## Ag2HgSiS2Se2 (C2, #5), O-on-S substitution (OS), 1 in every 8 substituted
HISS results
theoretical width of the largest electronic gap close to EF: 1.662 eV
theoretical gap between the highest occupied and lowest unoccupied levels: 1.662 eV

## Sn5O6 (P21/c, #14), Se-on-O substitution (SeO) (site 2 of 3), 1 in every 24 substituted
TASK results
theoretical width of the largest electronic gap close to EF: 2.570 eV
theoretical gap between the highest occupied and lowest unoccupied levels: 2.570 eV